Computed values

Bi_Se point defect in suspended monolayer 2H-WSe<sub>2</sub> | dielectric-dependent range-separated hybrid r2SCAN | stable defect charge q (E<sub>F</sub> = midgap): -1 e | most positive stable charge state: 1 e | lower limit of the stable charge-state range: -1 e
sulfur interstitial embedded in the layer of an unsupported 2H-MoS<sub>2</sub> monolayer | dielectric-dependent range-separated hybrid r2SCAN | stable defect charge q (E<sub>F</sub> = midgap): 0.00 e | most positive stable charge state: 2 e | lower limit of the stable charge-state range: -1 e
Te-site SH substitutional in a freestanding trigonal-prismatic (2H) MoTe<sub>2</sub> monolayer | dielectric-dependent range-separated hybrid r2SCAN | stable defect charge q (E<sub>F</sub> = midgap): 1 e | most positive stable charge state: 1 e | lower limit of the stable charge-state range: -1 e
Ag_S point defect in suspended monolayer 2H-WS<sub>2</sub> | dielectric-dependent range-separated hybrid r2SCAN | stable defect charge q (E<sub>F</sub> = midgap): 0.00 e | most positive stable charge state: 1 e | lower limit of the stable charge-state range: -1 e
vacancy of B in free-standing monolayer h-BN | dielectric-dependent range-separated hybrid r2SCAN | stable defect charge q (E<sub>F</sub> = midgap): -1 e | most positive stable charge state: 0.00 e | lower limit of the stable charge-state range: -2 e